{"compound": "Sn3Ni2Cu4Sb3", "space_group": "R32", "method": "hybrid DFT (HSE06)", "B0 [GPa]": 95}
{"compound": "AlBNAs", "space_group": "Pmm2", "method": "r²SCAN+SOC", "DOS near EF (about ±0.2 eV) [states/eV per atom]": 0.189, "average vF [10⁵ m/s]": 8.442}
{"compound": "CN", "space_group": "Pnnm", "system": "[010] axis strained uniaxially by +1%", "method": "DFT-PBEsol", "lowest optical-branch frequency at the BZ center (negative for an imaginary mode) [cm⁻¹]": 294.0}
{"compound": "ZrVB4", "space_group": "P6/mmm", "system": "1 + 1 superlattice", "method": "DFT (r2SCAN)", "remark": "doubtful: two programs disagree under PBEsol", "electrical resistivity at 300 K [uOhm cm]": 8.8}